We ran PBEsol on the band of the O-H stretch of hydrogen-bonded OH bonded to Si (the lower in wavenumber of 2 such; one mode per cell) at the reacting site after the step Hf-O-H* + ZnEt2 → Hf-O-ZnEt* + C2H6 (earlier: HfCl4 binds at O-H and loses Cl as HCl, then H2O replaces the grafted group's Cl with OH, releasing HCl (three times)) on hydroxylated α-cristobalite SiO2(101) (single silanols, 4.9 OH/nm²) (1.6 nm² cell) (remark: such values missed their lab check in r2SCAN+rVV10; another conformer than in r2SCAN+rVV10; the product may have lower forms) and found that its harmonic wavenumber is 2789 cm-1.